Calculations on a (100)-oriented film of Pb2Pd (about 14 Å thick, with germanium in place of the outermost lead) with hybrid DFT (HSE06) (remark: doubtful) yield a density of electronic states g(E) within roughly 0.2 eV on either side of the Fermi level of 0.529 states/eV per atom.
Calculations on Ge replacing Ga (site 2 of 3) in Ag3AlGa2Se6 (I-4, tetragonal) (1/4 substitution) with PET-OMat-S (machine-learned potential) yield a ΔE_sub of 1.40 eV.
With TASK, we obtain for a palladium(II) sulfide(101) slab (P42/mmc, tetragonal) (6.0 Å thick film) a calculated VBM–CBM gap of 0.00 eV. Measurements on bulk PdS (P42/m) find a band gap of 1.6 eV.
Calculations on C2Nb3Ta (Pmn21, orthorhombic) with mBEEF yield a density of electronic states g(E) within roughly 0.4 eV on either side of the Fermi level of 0.352 states/eV per atom.
Calculations on Ag3K4LiS8Ti2 (P1, triclinic) with DFT (r2SCAN) (remark: doubtful) yield an average electron effective mass of 4.67 mₑ.
With HSE06+D3, we obtain for In4TeSe2S (P2/m) an In–neighbour distance averaged over the 4 closest atoms of 2.693 Å.
With SOGGA, we obtain for a (110) film of Cs2NaTiCl6 (about 11 Å thick, with I for the outermost Cl) a net spin moment of 0.10 Bohr magnetons per atom.
With DFT-PBEsol, we obtain for neutral antisite Cu on the Pd sublattice in Al2CuPd (P4/mmm, tetragonal) (32-atom simulation cell, with respect to the elemental phases) a formation energy of 1.50 eV.
Calculations on an AuNbRu(100) slab (Cmcm, orthorhombic) (9.2 Å thick film) with vdW-DF yield a vacuum work function of 3.84 eV.
Calculations on CPd3 (R-3c, rhombohedral) with hybrid DFT (HSE06) yield a density of electronic states g(E) within roughly 0.4 eV on either side of the Fermi level of 0.294 states/eV per atom.
With DFT (r2SCAN), we obtain for the (010) surface of Y2ScAu (Imm2) (5.1 Å film) an average nearest-neighbour interatomic distance of 2.874 Å, a slab thickness between the outermost nuclei of 2.905 Å and a minimum distance between any two atoms of 2.808 Å.
With HSE06+D3, we obtain for a sheet of InBiS (C2/m) (2 layers) a calculated direct band gap of 1.579 eV.
Calculations on a neutral Ga vacancy (site 2 of 3) in Ga5Al3AsSb7 (Pmm2) (32-atom cell, from the pure elements) with DFT-PBEsol (remark: doubtful) yield a formation energy of 1.82 eV.
With DFT (r2SCAN), we obtain for the (100) surface of WMo2Al8 (C2/m) (13.5 Å film) a density of electronic states g(E) within roughly 0.2 eV on either side of the Fermi level of 0.423 states/eV per atom.
Calculations on Sb substituting for Se in Te2Se (R3m) (1 in 16) with r2SCAN+D3(BJ) yield a unit-cell parameter a of 4.064 Å, a unit-cell parameter c of 19.54 Å, an average nearest-neighbor distance at the 3-coordinate dopant site of 2.957 Å and a change in average atomic volume of -0.146 %.
Calculations on Mn replacing Li (site 2 of 2) in Cs2GaLi3O4 (Ibam, orthorhombic) (1/12 substitution) with vdW-DF-cx (remark: doubtful: it includes the strain energy of another functional's geometry) yield a ΔE_sub of 3.81 eV.